DFT results

DFT-LDA gives perovskite CaTiO3 with 1 Na for Ca and 1 Ta for Ti in 8 formula units (one quasi-random cell, stress-free) (remark: not checked against measurements; the perovskite cell's tilts and polarity may come from its cation order) an energy relative to 0.875 perovskite CaTiO3 + 0.125 perovskite NaTaO3 of 28.5 meV per formula unit.